First-principles data

Compound	Space group	System	Functional	Remark	Result
NiSi(010) (clean surface, Pnma indexing, b = shortest axis)	-	surface Si atom (bonded to 4 Ni and Si, and to N of the adsorbate; 0.2 Å above the adsorbate-free surface's top heavy atom) beside reacted SiMe3(NHSiMe3) (split into C3H9Si (on Si) and C3H10NSi (on Si)), coverage 0.44 per nm²	RPBE ΔSCF on r2SCAN+rVV10 geometries	its lab check passed, but had no case like this; the thin slab distorts; the surface is metastable, as it has a lower form; other products may be lower	Si 2p3/2 binding energy (referenced to the Fermi level, calibrated to one measured line) 99.65 eV; silicon 2p3/2 core-electron binding energy shift (ΔCEBE) from the same level in the substrate -0.03 eV
wurtzite gallium(III) nitride	-	complex of lithium replacing gallium and sulfur replacing nitrogen, net spin 1 μB at charge 0 and 0 μB at charge -1	HSE06	from an extrapolated curve; such barriers missed their lab check, and real ones can be far lower	Marcus barrier for conduction-band electron capture by the 0 charge state 1.19 eV; Eb,p (classical, CC diagram, q = -1 before capture) 0.02 eV; Marcus hole-capture barrier, q = -1 0.01 eV
the first transition state in the aqueous cleavage of the Si-N bond of Si(NH2)2(OH)-N(SiH3)2 (a cluster model of silicon nitride) by HF2⁻ with NH4⁺	-	3 further explicit waters, etchant at 1 mol/L, its parts already together, associative path; at this point: Si-F forms	ωB97M-V/SMD//B3LYP-D4	-	Wiberg bond order (WBO) of the silicon–nitrogen bond to the leaving group 0.75; central Si atomic charge (IAO) 1.78 e; IAO partial charge of the leaving nitrogen atom -1.33 e; Si-F Wiberg bond order (forming bond) 0.11
bare InP(110)	-	reaction Mg(C5H5)2(g) → MgC5H5* + C5H5* (dissociative adsorption; MgC5H5 goes to the In atom and C5H5 to the P atom) at two top atoms that face each other across a trough (bare In and bare P), 1.47 nm² cell	r2SCAN+rVV10	not checked against measurements	adsorption energy before reaction (negative if bound) -1.10 eV; reaction energy relative to the separated reactants 0.11 eV
reaction Ir(hfac)(CO)2* → Ir(hfac)(CO)* + CO* on Ir(111) precovered with 1.2 hfac per nm²	-	1.61 nm² cell, hfac: hexafluoroacetylacetonate	harmonic transition-state theory on RPBE//rev-vdW-DF2	may be too fast, as any rise to the separated fragments isn't counted	log10(kf/s⁻¹) at 200 °C -1.3; log10(kf/s⁻¹) at 300 °C 1.0; log10(kf/s⁻¹) at 400 °C 2.7; log10 of the unblocked reaction probability per gas-surface encounter at 300 °C (no blocking by the layer) -14.3
(01-12) GaF3 with one additional GaF3 unit	-	reaction GaBr* + F* + SiBr4(g) → GaBr2* + SiFBr3(g) at the added Ga atom (originally bonded to 6 F), 2.01 nm² cell	rev-vdW-DF2//r2SCAN+rVV10	not checked against measurements; a state may be metastable	ligand uptake energy (negative = exothermic) -0.85 eV
gas-phase protolysis PtH2(CH3)Cp + H2 → PtH3Cp + CH4	-	-	PW6B95-D3(BJ)//ωB97X-D3(BJ)	the same calculation in ωB97M-V missed its lab check on transition metals' reaction enthalpies	298 K reaction enthalpy -84.0 kJ mol⁻¹
gas-phase dissociation RhCp(NCMe) → Rh(NCMe) + Cp	-	NCMe: acetonitrile	PBE0-D3(BJ)//ωB97X-D3(BJ)	not checked against measurements	0 K bond dissociation energy 3.46 eV
AbC BcA-stacked ZrSSe/ZrSe2 heterobilayer with ZrSSe on top, ordered Se-Zr-S from the bottom	-	sites lettered from the bottom, anions in capitals, strained to a common lattice	optB86b-vdW	not checked against measurements; sensitive to the choice of valence shells	bilayer energy minus that of the AbC AbC stacking sequence 36.78 meV per unit cell; interlayer spacing d (between the facing atomic planes) 3.167 Å
Ti diffusion along the coincidence interface of Rh(111) with Ti-terminated TiN(111)	-	matched at 16:13 surface cells, rotated by 13.9°, TiN strained by -0.4% and -0.4%	PBEsol	the same calculation in r2SCAN missed its lab check; an idealized interface; metastable, as the host can rebuild around the defect	Ea along [-101], with any defect formation energy included 3.54 eV; Ea along [1-21], with any defect formation energy included 3.54 eV; activation energy in the easiest direction minus the bulk value -0.54 eV; Ea,gb(min) − Ea,bulk + ΔE_seg -0.43 eV
α-AlF3(01-12) (CN = 5 site)	-	reaction Al(acnac)2* + F* + Hacnac(g) → Al(acnac)3* + HF(g) (acnac = 4-iminopent-2-en-2-olate) at a top Al atom (originally bonded to 5 F), 1.92 nm² cell	RPBE//r2SCAN+rVV10	not checked against measurements; a state may be metastable	ligand uptake energy (negative = exothermic) 1.71 eV
magnesia (MgO)	Fm-3m, #225	complex of lithium replacing magnesium and scandium replacing magnesium, charge +1, spin 1/2, about Cs symmetry, nucleus: O with 1 Sc at 2.06 Å, 4 Mg at 2.09 to 2.14 Å and 1 Li at 2.22 Å, 3.01 Å from the atom with the most spin, mean of 2 alike	r2SCAN on HSE06 geometries	HSE06, which gave the structure, may spread the hole too far	¹⁷O quadrupole coupling constant -0.80 MHz; N↑ − N↓ in the atom's Voronoi cell 0.019 electrons